## NiAgPd3Al (P-6m2)
PET-OMat-S (machine-learned potential) results
enthalpy of formation: -0.24 eV atom⁻¹

## Na3AsS4 (Pmn21)
HSE06 results
enthalpy of formation: -0.82 eV atom⁻¹

## CuHgAlSe3 (Cm)
r2SCAN results
enthalpy of formation: -0.57 eV atom⁻¹

## Ni2CoCuSn4 (P-3m1)
SevenNet-l3i5 (machine-learned potential) results
enthalpy of formation: -0.13 eV atom⁻¹

## AuRhSe2 (P63/mmc)
LAK results
enthalpy of formation: -0.46 eV atom⁻¹

## RbYbO2 (R-3m)
MACE-MPA-0 (machine-learned potential) results
enthalpy of formation: -2.05 eV atom⁻¹

## Cs2TiClBr5 (I4mm)
OFR2 results
enthalpy of formation: -1.86 eV atom⁻¹

## CsRbCa2P2 (P4mm)
r2SCAN+D3(BJ) results
remark: doubtful: it includes the strain energy of another functional's geometry
enthalpy of formation: -0.99 eV atom⁻¹

## TeAsI (P3m1)
RPA@r2SCAN results
enthalpy of formation: -0.18 eV atom⁻¹

## Ni3CuAl4 (P2/m)
PBEsol results
enthalpy of formation: -0.50 eV atom⁻¹

## CaAgGa3 (I4mm)
SCAN+rVV10 results
enthalpy of formation: -0.43 eV atom⁻¹

## Pb2TiSnO6 (Pmm2)
MACE-MPA-0+D3(BJ) (machine-learned potential) results
enthalpy of formation: -2.07 eV atom⁻¹

## Cu3AsSeS3 (Ama2)
HSE06 results
remark: doubtful: it includes the strain energy of another functional's geometry
enthalpy of formation: -0.26 eV atom⁻¹

## LaPdPtGe2 (C2)
r2SCAN results
enthalpy of formation: -0.93 eV atom⁻¹

## α-V2O5 (Pmmn)
rev-vdW-DF2 results
enthalpy of formation: -2.44 eV atom⁻¹
experiment: formation enthalpy -1600 kJ/mol (298 K)

## Hf3Zr2TiPd6 (Cmm2)
r2SCAN results
enthalpy of formation: -0.61 eV atom⁻¹